DFT results

[PBEsol] AlMo3 (Pm-3n), oxygen atoms inserted at random interstitial positions, 3.1 per 100 lattice sites: typical distance from O to the nearest O = 4.81 Å, typical distance from O to the nearest Al = 1.73 Å, typical distance from O to the nearest Mo = 1.98 Å, typical distance from Al to the nearest Al = 4.21 Å, typical distance from Al to the nearest Mo = 2.71 Å, typical distance from Mo to the nearest Mo = 2.46 Å